First-principles data

* a-SiO2 (4.1 OH/nm²), MoO2Cl2 adsorbed on a full inhibitor layer of HCOOH (bound by HCOOH + OH* → CHO2* + H2O; 4.1 per nm²), A = 1.45 nm² per cell: transition-state theory on r²SCAN+rVV10 (remark: not checked against measurements; one patch of a glass that a learned potential made; the slab has a lower form; with estimated vibrations) Arrhenius Ea for molecular desorption at 400 °C 0.81 eV, log₁₀ of the Arrhenius prefactor for desorption of the intact molecule, in s⁻¹, at 400 °C 16.4, common logarithm of k_des in s⁻¹ for the molecularly adsorbed species leaving intact at 250 °C 8.5, common logarithm of k_des in s⁻¹ for the molecularly adsorbed species leaving intact at 400 °C 10.3, common logarithm of k_des in s⁻¹ for the molecularly adsorbed species leaving intact at 550 °C 11.4